First-principles data

## ordered MoSSe0.5Te0.5 (P3m1, trigonal)
HSEsol results
computed band gap: 0.90 eV